## PdAgO3 (Cmmm, orthorhombic), S substitutional on O (S(O)) (3-fold site), substituted fraction x = 1/18
PBEsol results
density of states within about 0.4 eV of the Fermi energy: 0.391 states/eV per atom

## Ti2Mo6Al (C2/m, monoclinic)
MACE-MPA-0 (machine-learned potential) results
ΔEf: -0.1 eV/atom

## Ga2Al2AsSb3 (Cm, monoclinic), neutral Ga on the Sb site (Ga(Sb)) (site 6 of 6), 48-atom supercell
r2SCAN results
mean radial displacement of the defect's first coordination shell (positive outward): -0.152 Å
maximum displacement of a host atom from its unrelaxed position: 0.166 Å

## Ta2WMoSe8 (P3m1), Sb substituting for Ta (site 2 of 2), 1 in 6
rVV10 results
density of states within about 0.4 eV of the Fermi energy: 0.335 states/eV per atom

## BaSr3Sn2Te6 (P1, triclinic)
SOGGA results
remark: doubtful
harmonic average of the effective mass of holes over crystal directions: 0.694 m_0

## beta-Al2TiO5 (Cmcm, orthorhombic), Zn substitutional on Ti (Zn(Ti)), substituted fraction x = 1/6
r2SCAN results
unit cell dimension a: 3.625 Å
unit-cell parameter b: 9.375 Å
unit-cell edge length c: 9.564 Å
mean distance between the dopant and its 6 nearest neighbours: 2.032 Å
relative change in volume per atom: 0.051 %

## CaS2C2O6F6 (R-3, rhombohedral), two-dimensional crystal, 2 layers thick
HSE06+D3 results
cleaving energy: 0.1 J/m2

## Ti4Co (I4/m, tetragonal), Fe substitutional on Co (Fe(Co)), substituted fraction x = 1/5
AM05 results
remark: doubtful: it includes the strain energy of another functional's geometry
substitution energy E_sub: 0.0 eV

## Sc2Pt5Zn, film with its surfaces parallel to the (100) planes, with a thickness of about 8 Å, orientation given in the ordered crystal's own axes
HSE06 results
calculated electronic band gap: 0.0 eV

## L12 UPb3, (111) surface plane, 10.9 Å thick layer
r2SCAN results
remark: not the ground state; doubtful
electron work function: 3.7 eV

## ZrCuSiP (P4/nmm, tetragonal), (100) surface plane, 3.6 Å thick layer
LDA results
calculated electronic band gap: 0.0 eV

## ScOBr (Pmmn, orthorhombic), two-dimensional crystal, 3 layers thick
HSEsol results
valence band maximum below the vacuum level: 8.1 eV

## AgAs2 (P2_1/c, monoclinic)
PET-OMAD-S+D3(BJ) (machine-learned potential) results
ΔEf: 0.2 eV/atom

## Pb4SSe2Te (Cmmm, orthorhombic), neutral O interstitial defect (O(i)), 32-atom supercell
HSE06 results
calculated largest eigenvalue gap in the neighborhood of the Fermi level: 0.771 eV
calculated HOMO-LUMO gap: 0.771 eV

## MgSc5Se6 (C2/m, monoclinic), neutral Se-site vacancy (V(Se)) (site 2 of 2), 36-atom supercell
r2SCAN results
density of states within about 0.4 eV of the Fermi energy: 0.561 states/eV per atom

## SrCuInSe3 (Cmcm, orthorhombic)
PBEsol results
atomic volume: 23 Å³ per atom

## CuInSe2 (I-42m, tetragonal)
r2SCAN results
ΔEf: -0.5 eV/atom
experimental value: CuInSe2 (I-42d): formation enthalpy = -200 kJ/mol, or -0.52 eV/atom

## D022 NbPd3 (I4/mmm, tetragonal), Hf substitutional on Pd (Hf(Pd)) (site 1 of 2), substituted fraction x = 1/27
r2SCAN+SOC results
substitution energy E_sub: 0.4 eV

## Sr6AlSb2 (P-62m), (10-10) surface, 22.4 Å film
BLYP results
remark: doubtful: it includes the strain energy of another functional's geometry
surface formation energy: 0.4 J/m2

## Ru4Ni (Immm, orthorhombic), (001) surface plane, 6.5 Å thick layer
HSE06 results
remark: doubtful: it includes the strain energy of another functional's geometry
surface formation energy: 2.8 J/m2

## ordered MoSe1.6Te0.4 (Cm, monoclinic), two-dimensional crystal, layer count 1
r2SCAN+D3(BJ) results
cleaving energy: 0.4 J/m2

## RbInP (C2/m, monoclinic)
PBEsol results
harmonic average of the effective mass of holes over crystal directions: 0.486 m_0
Hill-averaged shear modulus GH: 19.47 GPa
Hill Young's modulus EH: 47.62 GPa
Poisson's ratio from the Hill-averaged bulk and shear moduli: 0.223
longitudinal sound speed in the polycrystalline material: 3.463 km/s

## KThCuS3 (Cmcm, orthorhombic), neutral S-site vacancy (V(S)) (6-fold site), vs. pure elements, 36 atoms/cell
vdW-DF2 results
remark: doubtful: it includes the strain energy of another functional's geometry
formation energy E_f: 4.0 eV

## Ag9Cu (Pmmm), (110) surface, 4.6 Å film
HSE12s results
density of states within about 0.2 eV of the Fermi energy: 0.234 states/eV per atom

## MgIn2SnAs4 (I-42m, tetragonal), Ga substitutional on Mg (Ga(Mg)), substituted fraction x = 1/4
r2SCAN results
unit cell dimension a: 6.103 Å
unit-cell edge length c: 12.04 Å
mean distance between the dopant and its 4 nearest neighbours: 2.500 Å
relative change in volume per atom: -0.131 %

## Ti3Co2Pd2As4 (Pm, monoclinic), neutral Co-site vacancy (V(Co)) (11-fold site), vs. pure elements, 33 atoms/cell
HSE06 results
remark: doubtful: it includes the strain energy of another functional's geometry
formation energy E_f: 0.2 eV

## Cd2Zn2SSe3 (Amm2, orthorhombic), Te substitutional on Se (Te(Se)) (site 2 of 2), substituted fraction x = 1/12
LDA results
remark: doubtful: it includes the strain energy of another functional's geometry
substitution energy E_sub: 0.6 eV

## PtPd3Al3Si (R3, rhombohedral), Ga substitutional on Pt (Ga(Pt)), substituted fraction x = 1/4
rMS-RPBEl results
density of states within about 0.4 eV of the Fermi energy: 0.267 states/eV per atom

## In6GaB3P4As6 (C2, monoclinic)
MACE-MPA-0 (machine-learned potential) results
atomic volume: 23 Å³ per atom

## BaPb2S3 (P-3m1, trigonal), P substitutional on S (P(S)) (next to 3 Ba and 3 Pb), with 16.7% phosphorus
PBEsol results
remark: doubtful
net spin magnetization integrated over the cell: 0.225 μ_B
largest single-site spin moment (m_max): 0.067 μ_B

## Sc3CoAu2 (P4/mmm, tetragonal), Nb substitutional on Sc (Nb(Sc)) (13-fold site), substituted fraction x = 1/12
r2SCAN results
density of states within about 0.4 eV of the Fermi energy: 0.619 states/eV per atom
electron spin polarization in an energy window around EF: 12.12 %
largest single-site spin moment (m_max): 1.514 μ_B

## La2Pt2Si3Ge (Amm2)
PET-OMat-S (machine-learned potential) results
bulk elastic modulus: 109 GPa